Compound; Space group; Case; Functional; Remark; IP (HSE06) [eV]; Depth of the HSE06 conduction band minimum below the vacuum level [eV]
Co2Mn3O8; Pmn21; (010) surface, against: water; HSE06, as a correction to r2SCAN; a learned potential puts a cut that couldn't be used 0.15 J/m² lower; 7.27; 5.04